Simulation summary

| Compound | Space group | Case | Functional | Remark | Result |
|---|---|---|---|---|---|
| Ag3 Al5 | No. 42 | - | r²SCAN | - | unit-cell edge length a 5.775 Å; b lattice parameter 8.027 Å; c lattice constant 11.32 Å; calculated density 5.804 g/cm3; mean nearest-neighbour distance 2.783 Å |
| Au6 Hg2 Pt3 Zn1 | No. 35 | -2% biaxial strain parallel to (100) | GGA-PBEsol | without LO-TO splitting | highest Γ-point phonon frequency 169 1/cm |
| Hf1 N1 Sc2 | No. 71 | - | r²SCAN | - | first-shell N bond distance (max.) 2.244 Å |
| Gd3 Na2 Rb1 S6 | No. 12 | - | HSE | - | hole effective mass mh* harmonically averaged over directions 0.517 m0; arithmetic mean of the Voigt and Reuss shear moduli 26.64 GPa; VRH Young's modulus 66.56 GPa; maximum atom-resolved spin moment 7.014 Bohr magnetons; isotropic Poisson ratio (VRH) 0.249; longitudinal sound velocity vl (polycrystalline) 4.289 km s⁻¹ |
| Mg2 S1 Te3 Zn2 | No. 8 | - | B3LYP | - | calculated Eg 2.38 eV |
| Se3 Te1 Ti1 W1 | No. 156 | -3% biaxial strain parallel to (0001) | rev-vdW-DF2 | - | mean atomic volume 21.8 Å³/atom |
| C4 Mo2 V1 W1 | No. 25 | - | LAK | - | electronic DOS in a window of about ±0.2 eV centered on the Fermi energy 0.423 states/eV per atom |
| F6 In2 Zr1 | No. 164 | -3.6% biaxial strain parallel to (0001) | rVV10 | - | E_strained − E_unstrained 6.760 meV/atom; mean in-plane normal stress in the tension-positive convention -1.758 GPa |
| S3 Se1 V1 Zr1 | No. 156 | - | HSE | - | total magnetic moment per atom 0.17 Bohr magnetons per atom |
| H1 Mg1 Ra1 Sb1 | No. 156 | - | HSE | without LO-TO splitting | highest Γ-point phonon frequency 1037 1/cm |
| Al1 Ga1 Te5 | No. 82 | - | PBEsol+D3(BJ) | doubtful | hole effective mass mh* harmonically averaged over directions 0.458 m0 |
| Cd1 Hg3 Te4 | No. 38 | strained +3.6% in shear between [001] and [100] | Stillinger-Weber (force field) | without LO-TO splitting | highest Γ-point phonon frequency 192 1/cm |
| Ca1 In1 Ni2 Zn2 | No. 164 | fixed CaNi2AgZn2 cell | HSE | without LO-TO splitting | highest Γ-point phonon frequency 219 1/cm |
| Ir2 Pt1 Zn4 | No. 65 | - | GGA-PBEsol | - | mean atomic volume 14.8 Å³/atom |
| Cs8AsPI2 | C2/m | - | LDA | - | bulk modulus B0 10 GPa |
| orthorhombic black phosphorus | - | -1.5% strain applied along the [100] axis | HSE06+D3(BJ) | - | lowest optical phonon frequency at Γ (imaginary shown as negative) 84.41 1/cm |
| As1 Ba2 O6 Sb1 | No. 225 | - | r²SCAN | - | me* 0.26 m0 |
| Bi1 In2 Pt4 Sb1 Ti4 | No. 82 | - | r²SCAN+SOC | doubtful | me* 0.78 m0 |
| Cs3 F2 I1 | No. 164 | - | GGA-PBEsol | - | mean atomic volume 33.8 Å³/atom |
| Ga1 Mn1 V1 | No. 107 | - | LAK | - | electronic DOS in a window of about ±0.2 eV centered on the Fermi energy 0.910 states/eV per atom; Fermi velocity averaged over the Fermi surface 2.574 10⁵ m/s |
| Cd1 Ge1 Li2 Se2 Te2 | No. 42 | - | HSE12s | doubtful | hole effective mass mh* harmonically averaged over directions 0.689 m0 |
| Br6 Na2 P1 Tl1 | No. 148 | - | optPBE-vdW | without LO-TO splitting | highest Γ-point phonon frequency 243 1/cm |
| Ca1 Sr2 | No. 166 | - | r²SCAN | - | mean atomic volume 52.1 Å³/atom |
| WNi3 | Pm-3m | - | GGA-PBEsol | - | lowest optical phonon frequency at Γ (imaginary shown as negative) 154.3 1/cm |